Simulation summary

We ran r2SCAN+D4 on a 2D slab of Sb2SeS2 (remark: doubtful: it includes the strain energy of another functional's geometry) and found that its alloy formation energy referenced to the corresponding Sb2S3 and Sb2Se3 sheets is 4.443 meV per atom.